Compound, Space group, Theory, Result
tetragonal MgPt2Al9, "I4_1/amd, No. 141", r2SCAN, magnesium electric field gradient (Vzz) -0.57 ×10²¹ V/m²; EFG asymmetry parameter η at the Mg site 0.00; unsigned quadrupole coupling constant (QCC) of Mg 2.75 MHz; highest Mg NQR frequency 0.826 MHz
trigonal Ta2Ni4Zn3, "P-3m1, No. 164", r2SCAN, tantalum electric field gradient (Vzz) 4.69 ×10²¹ V/m²; EFG asymmetry parameter η at the Ta site 0.00; unsigned quadrupole coupling constant (QCC) of Ta 360 MHz; highest Ta NQR frequency 77.1 MHz
rhombohedral Zn2P2S6, "R-3, No. 148", r2SCAN+rVV10, sulfur electric field gradient (Vzz) 17.4 ×10²¹ V/m²; EFG asymmetry parameter η at the S site 0.09; unsigned quadrupole coupling constant (QCC) of S 29.2 MHz; highest S NQR frequency 14.6 MHz
orthorhombic Na3BaSr2Sb3, "Amm2, No. 38", r2SCAN+rVV10, barium electric field gradient (Vzz) 9.23 ×10²¹ V/m²; EFG asymmetry parameter η at the Ba site 0.15; unsigned quadrupole coupling constant (QCC) of Ba 52.6 MHz; highest Ba NQR frequency 26.4 MHz; strontium electric field gradient (Vzz) 4.69 ×10²¹ V/m²; EFG asymmetry parameter η at the Sr site 0.05